Simulation summary

| crystal | system | method | remark | free-surface segregation energy from a substitutional site in bulk MoSi2 (negative if bound) (solute on the MoSi2 fracture surface) [eV] |
|---|---|---|---|---|
| substitutional Ti on an Si site at the coincidence interface between tetragonal MoSi2(110) and Si-terminated cubic 3C-SiC(111) | one solute per 0.71 nm² of interface, lattice-matched at 4:9 surface cells with a 0.1° twist, mismatch strain of -2% and -2.3% taken up by SiC | DFT (r2SCAN) | not checked against measurements; an idealized interface, with no sites tried inside the SiC | -1.42 |
| S atom replacing Si at the coincident-lattice interface between tetragonal MoSi2(110) and the (0001) face of Ru | one solute per 1.24 nm² of interface, lattice-matched at 7:19 surface cells with a 4.2° twist, mismatch strain of 1.6% and 1.3% taken up by Ru | DFT (r2SCAN) | not checked against measurements; an idealized interface, with no sites tried inside the Ru; the conductor would break within itself first | -2.64 |